Computed values

| Formula | Symmetry | Method | Result |
|---|---|---|---|
| Ti₂Zn₅Al intermetallic | #55 | r²SCAN | Al quadrupolar coupling magnitude 10.1 MHz; highest pure quadrupole resonance frequency of aluminum 3.03 MHz |
| Mg₆PdAu₅ intermetallic | #71 | r²SCAN | DOS at the Fermi level (SOC included) 0.29 per eV per atom |
| cesium lithium niobium oxide CsLi₄NbO₅ | #2 | HSE | computed smallest direct gap 5.26 eV; computed band gap including spin-orbit coupling 5.26 eV |
| magnesium cobalt germanide MgCo₄Ge₆ | #121 | r²SCAN | resistivity–mean free path product along the worst axis 64.8 ×10⁻¹⁶ Ω m² |
| Y₃Au₄Ga₂ intermetallic | #12 | r²SCAN | DOS at the Fermi level (SOC included) 0.47 per eV per atom |
| Sr₄PdPt₂ intermetallic | #8 | r²SCAN | V/N 30.4 Å³/atom |
| Sc6FeP2 | Pmc21 | r²SCAN | dNN(Sc–Fe) 2.59 Å; dNN(Sc–P) 2.74 Å |
| AlCa₂GeP | #11 | r²SCAN | Ge quadrupolar coupling magnitude 11.6 MHz; highest pure quadrupole resonance frequency of germanium 1.85 MHz; principal EFG component Vzz at the P site 4.57 ×10²¹ V/m²; EFG asymmetry parameter η at the P site 0.72 |
| Mg3CuSn | Pmma | r²SCAN | avg. Bader vol. (Mg) 8.0 Å3; avg. Bader vol. (Cu) 36.2 Å3; avg. Bader vol. (Sn) 41.9 Å3 |
| C₁₇H₁₅ClN₂O₅ | #2 | r2SCAN+rVV10 | mh* (∥ b) 1.0 m0; hole effective mass at 6° from the normal to the bc plane 10 m0 |
| La₃Cu₃Bi₄ intermetallic | #220 | HSE | computed bandgap energy 0.53 eV |
| barium lanthanum cobalt phosphide BaLaCo₄P₄ | #123 | r²SCAN | resistivity–mean free path product along the worst axis 104 ×10⁻¹⁶ Ω m² |